compound  symmetry  method  V/N [Å³/atom]
Al2 O7 Ti2  Fd-3m, no. 227  DFT-HSE06  9.7